BiCaLi (space group F-43m) was studied in DFT-HSE06, where its calculated band gap equals 1.95 eV. Within r2SCAN+rVV10, VNiLa2O6 (space group P63/mmc) is found to have a total magnetic moment per atom of 0.30 μ_B/atom. Within DFT-r2SCAN, Pt7NiHo2 (space group Pmm2) (remark: the crystal is unstable) is found to have an energy released on O2 uptake of 9.70 eV per molecule. Within DFT-PBE, Zn14La5 (space group Cmmm) is found to have a volumetric mass density of 6.44 g/cc, a decomposition energy ΔEd (compound minus competing phases) of 23 meV per atom, an E_coh per atom of 2.26 eV per atom and an electronic DOS g(EF) of 1.05 per eV per atom. Within r2SCAN+U fit to orders, Monte Carlo, V3Ca2O8 (space group C2/m) is found to have a Curie temperature TC by total-energy mapping of 37 K. Hf7Ti3O20 (space group P2/c) was studied in DFT-HSE06, where its total magnetic moment per atom equals 0.00 μ_B/atom. FeRbO2 (space group Pnma) was studied in DFT-PBE, where its formation enthalpy equals -1.50 eV per atom. OsNa3O5 (space group P3121) was studied in DFT-r2SCAN, where its volumetric mass density equals 4.80 g/cc, its decomposition energy ΔEd (compound minus competing phases) equals -21 meV per atom and its E_coh per atom equals 4.39 eV per atom. Gd4N2Se3 (space group C2/m) was studied in DFT-PBE, where its volume per atom equals 23.8 Å3/atom. ReTa (space group Pm-3m) (treated as non-magnetic) was studied in DFT-r2SCAN, where its bulk modulus B0 equals 299 GPa. Within DFT-r2SCAN, FeLaN2 (space group P3121) is found to have a volume per atom of 14.8 Å3/atom. IrOsUSi2 (space group P4/nmm) was studied in DFT-r2SCAN, where its formation enthalpy equals -0.79 eV per atom.